Simulation summary

Compound	Symmetry	Case	Theory	Substitution energy [eV]
Fe2CoSn3	Cmmm	Pt substituting for Co, 1 in 6	r²SCAN	-0.65